- HF + CF₃COOH (T = 210 °C, p = 15000 Pa): PBE-D3 (remark: the pressure is the additive's, beside 1,000 Pa of HF) helper's saddle energy on nitride -0.64 eV, helper's share of the nitride's rate 0.99, helper's saddle energy on oxide 0.03 eV, log10 of the selectivity for nitride 5.46